Simulation summary

Crystal & Symmetry & System & Functional & Remark & Result \\
\hline
monoclinic W2MoCrN4 (tungsten molybdenum chromium nitride) & Cm, #8 & (010) slab, 7.1 Å thick & PBEsol & - & ⟨dNN⟩ 2.036 Å; vertical distance between the film's topmost and bottommost nuclei 5.546 Å; closest atom–atom distance 1.926 Å \\
YAgTe2 & P-421m & (100) surface, 13.8 Å film & PBEsol & - & E_vac − E_CBM 4.51 eV \\
orthorhombic TiGeSi(110) & F222, #22 & 4.2 Å thick & PBEsol & doubtful & work function Φ 3.92 eV \\
orthorhombic BaSrRu2O6 (barium strontium ruthenium oxide) & Imm2, #44 & - & MACE-MPA-0 (machine-learned potential) & - & formation energy -1.88 eV atom⁻¹ \\
orthorhombic WMoTe4 (tungsten molybdenum telluride) & Pmmn, #59 & two-dimensional (2D) nanosheet, layer count 2 & r2SCAN & - & E_vac − E_CBM 3.76 eV \\
KCoO2 & I-4 & - & PBE+U & doubtful & calculated max. energy gap near EF 0.804 eV; calculated HOMO-LUMO energy gap ΔEHL 0.804 eV \\
TiS2 & I41/amd & Ga substituting for Ti, 1 in 8 & PBEsol & - & substitution energy E_sub 3.55 eV \\
Mg4ZnCdO6 & Pm & - & PBEsol & - & V/N 10.1 Å3/atom \\